Computed values

According to TASK, carbon substituting for oxygen together with added hydrogen near the amorphous Al2O3/amorphous InGaZnO4 interface (6.9 Å into the amorphous InGaZnO4 from interface 1) (remark: one site in one model; one charge is only metastable; the glass itself may hold the carrier; includes a wider rearrangement of the stack; an unsure charge correction; its depth differs with its charge; the same calculation in HSE06 missed its lab check) has an Et − Ev (+5/+4), a-InGaZnO4 of 2.52 eV.
According to DFT-HSE06, interstitial Ga near the interface of amorphous SiO2 on amorphous InGaZnO4 (model 2) (0.5 Å into the amorphous InGaZnO4 from interface 2, bonded to 5 O at charge +3, bonded to 1 In + 3 O at charge +1) (remark: one site in one model; a metastable level; the glass itself may hold the carrier; includes a wider rearrangement of the stack; the defect moves or rebonds away from this site; not converged with the cell's size; this method missed its lab check) has an Et − Ev (+2/+1), a-InGaZnO4 of 1.86 eV, a (+2/+1) charge transition level below the CBM of amorphous InGaZnO4 of 0.76 eV, an Et − Ev (+2/+1), a-SiO2 of 2.59 eV and a (+2/+1) charge transition level below the CBM of amorphous SiO2 of 4.88 eV.